Ga₂O₃ in the amorphous state, O atom (bonded to 3 Ga; 3.12 Å from the defect) at an O vacancy holding one H (charge +1; as H on metal; the missing O was bonded to 3 Ga; nearest metals Ga at 1.8 Å, Ga at 2.0 Å, Ga at 2.9 Å, Ga at 3.0 Å and Ga at 3.4 Å) / r2SCAN meta-GGA (remark: such values missed their lab check; a learned potential made the glass) / quadrupole coupling C_Q of ¹⁷O 6.25 MHz / field-gradient asymmetry η 0.38
clean W(110) surface, reaction HfI4 → HfI4* (between the inhibitors) at a full inhibitor layer of (dimethylamino)trimethylsilane (bound by SiMe3(NMe2) → SiC5H14N* + ½ H2; 2.0 per nm²), slab cell with a surface area of 1.48 nm² / r2SCAN+rVV10 (remark: not checked against measurements; the inhibitors move aside, over an unknown barrier; the top may be a constrained point on the way into the layer) / transition-state energy (relative to the separated reactants) -0.34 eV / activation barrier (from the adsorbed state) 0.12 eV
otherwise H-terminated Si(110), reaction H2O(g) → OH* + H* (dissociative adsorption) at two bonded surface atoms (bare Si and bare Si), lateral cell area of 1.25 nm² / transition-state theory on rev-vdW-DF2//r2SCAN+rVV10 (remark: r2SCAN+rVV10 missed its lab check on barriers) / log10 of the rate of crossing the barrier in s⁻¹ (from the gas at 1 Torr, per free site, 400 °C) 4.5 / log10 of the rate of crossing the barrier in s⁻¹ (from the gas at 1 Torr, per free site, 600 °C) 4.0 / log10 of the rate of crossing the barrier in s⁻¹ (from the gas at 1 Torr, per free site, 800 °C) 3.7 / log10 of the rate of crossing the barrier in s⁻¹ (from the gas at 1 Torr, per free site, 1000 °C) 3.5 / log10 of the rate constant of crossing the barrier in s⁻¹ (from the adsorbed state, 400 °C) 9.8 / log10 of the rate constant of crossing the barrier in s⁻¹ (from the adsorbed state, 600 °C) 10.5
amorphous 3:1:1 indium-gallium-zinc oxide, O atom (bonded to 3 In and 1 Zn at 2.10 to 2.24 Å), undefected host, quenched structure no. 3 / HSE06 on r2SCAN geometries (remark: such values missed their lab check; a learned potential made the glass) / quadrupole coupling C_Q of ¹⁷O 3.07 MHz
initially bare Ru(0001), after adsorbing 23.8 O per nm², reaction 1/2 O2(g) → O(surface), 0.76 nm² cell / rev-vdW-DF2//r2SCAN+rVV10 (remark: r2SCAN+rVV10 missed its lab check; a rebuilt layer, which a real surface needn't reach; r2SCAN+rVV10's magnetism here may be an artefact) / mean reaction energy (from zero up to this coverage) -1.74 eV / mean reaction energy (from 15.9 per nm² up to this coverage) -0.59 eV
bare RuAl(110), surface Ru atom (bonded to 6 Al and 4 Ru, and to C and Al of the adsorbate; 0.2 Å above the adsorbate-free surface's top heavy atom) beside reacted AlMe2Cl (split into C2H6Al (on Ru) and Cl (on Al and Ru)), coverage 1.00 per nm² / RPBE ΔSCF on r2SCAN+rVV10 geometries (remark: its lab check passed, but had no case like this; other products may be lower) / core-level Ru 3d5/2 binding-energy shift (relative to the substrate's own line) 0.22 eV
gas-phase dissociative electron attachment e⁻ + WF5(SMe) → WF5 + SMe⁻ / PBE0-D3(BJ)//ωB97X-D3(BJ) (remark: not checked against measurements) / thermochemical threshold energy at 0 K 0.65 eV
amorphous InZnO_x (In/Zn = 1/3), O atom (bonded to 3 In and 1 Zn; 2.96 Å from the defect) at an O vacancy holding one H (charge +1; as H on metal; the missing O was bonded to 2 In and 2 Zn; nearest metals In at 2.1 Å, Zn at 2.2 Å, In at 2.5 Å, Zn at 2.7 Å and Zn at 2.7 Å) / r2SCAN meta-GGA (remark: not checked against measurements; a learned potential made the glass; without the cell's charged background, about 0.2 eV higher per unit of positive charge; with the core hole its sign may differ) / initial-state O 1s binding-energy shift (relative to its element's mean in the defect-free film) 0.69 eV / initial-state O 1s binding-energy shift (relative to the same atom without the defect) -0.01 eV